At the r²SCAN+rVV10 level, HfO$_{2}$ in space group Pca2₁ (No. 29) ((001)-oriented film, ε = +1% (biaxial), monodomain, x1 along the long cell axis, x3 along P referenced to fluorite) (remark: not checked against measurements) shows an effective piezoelectric coefficient d$_{33}$,f of a clamped film along the film normal of -4.34 pm/V.
At the DFT-LDA level, polar orthorhombic (Pca21) Hf0.5Zr0.5O2 with Al on 6.25% of the cation sites and compensating vacancies on 1.56% of the O sites ((001) film at +1% biaxial strain, one quasi-random Hf15Zr15Al2O63 cell, single domain, axis 1 the long one and 3 along the polarization as counted from fluorite) (remark: not checked against measurements) shows an effective piezoelectric coefficient d$_{33}$,f of a clamped film along the film normal of -5.38 pm/V.
At the r²SCAN+rVV10 level, wurtzite-type ZnO (biaxially strained (+2%) (0001) film, monodomain state) (remark: not checked against measurements; may be wrong, to judge by measurements) shows an effective piezoelectric coefficient d$_{33}$,f of a clamped film along the film normal of 9.01 pm/V.
At the GGA-PBEsol level, w-Al$_{0.67}$Sc$_{0.33}$N:Ga with Ga at 16.7% of cation sites (single-domain (0001) epitaxial film, +2% biaxial strain, alloy modeled by one Al$_{24}$Sc$_{16}$Ga$_{8}$N$_{48}$ SQS) (remark: the same calculation in r2SCAN+rVV10 missed its lab check) shows an effective piezoelectric coefficient d$_{33}$,f of a clamped film along the film normal of 21.38 pm/V.
At the DFT-LDA level, scandium-doped ZrO$_{2}$ in the polar Pca2_1 phase, Sc on 6.25% of cation sites with compensating V_O on 1.56% of O sites ((111) layer strained biaxially by +3%, random alloy modelled by a single Zr$_{30}$Sc$_{2}$O$_{63}$ SQS, no domain walls, long axis as 1 and polarization direction as 3, fluorite taken as the nonpolar reference) (remark: not checked against measurements) shows an effective piezoelectric coefficient d$_{33}$,f of a clamped film along the film normal of 14.02 pm/V.
At the r²SCAN+rVV10 level, ZrO$_{2}$ in space group Pca2₁ (No. 29) ((011)-oriented film, ε = -2% (biaxial), monodomain, x1 along the long cell axis, x3 along P referenced to fluorite) (remark: not checked against measurements) shows an effective piezoelectric coefficient d$_{33}$,f of a clamped film along the film normal of -1.43 pm/V.
According to DFT-LDA, Ca-Hf co-doped wurtzite AlN with 8.33% Ca and 8.33% Hf on the cation sites (single-domain (0001) epitaxial film, -3% biaxial strain, alloy modeled by one Al$_{40}$Ca$_{4}$Hf$_{4}$N$_{48}$ SQS) (remark: the same calculation in r2SCAN+rVV10 missed its lab check) has an effective piezoelectric coefficient d$_{33}$,f of a clamped film along the film normal of 3.33 pm/V.
According to r²SCAN, Hf$_{0.5}$Zr$_{0.5}$O$_{2}$ in space group Pca2₁ (No. 29) ((001) layer strained biaxially by +1%, random alloy modelled by a single Hf$_{16}$Zr$_{16}$O$_{64}$ SQS, no domain walls, long axis as 1 and polarization direction as 3, fluorite taken as the nonpolar reference) (remark: not checked against measurements) has an effective piezoelectric coefficient d$_{33}$,f of a clamped film along the film normal of -4.56 pm/V.